Computed values

With PBE, we obtain for Ga2Al2SiCO2 (No. 156) (SL with (m, n) = (1, 1)) an atomic volume of 14.9 Å³/atom.

Calculations on Ba2ZnMoO6 (Fm-3m) with PET-OMAD-S+D3(BJ) (machine-learned potential) yield an atomic volume of 12.9 Å³/atom.

With LDA, we obtain for HgZnTe2 (P3m1) an atomic volume of 30.5 Å³/atom.

With PBEsol, we obtain for ordered Ga0.5Al0.5N (No. 26) an atomic volume of 10.9 Å³/atom.

Calculations on intermetallic FePt2Ni (No. 47) with PBEsol yield an atomic volume of 13.1 Å³/atom.

With rev-vdW-DF2, we obtain for NbSSe (No. 160) an atomic volume of 20.6 Å³/atom.

Calculations on the hafnium tantalum niobium carbide HfTaNb2C4 (No. 187) (SL with (m, n) = (2, 2)) with MACE-MPA-0 (machine-learned potential) yield an atomic volume of 13.4 Å³/atom.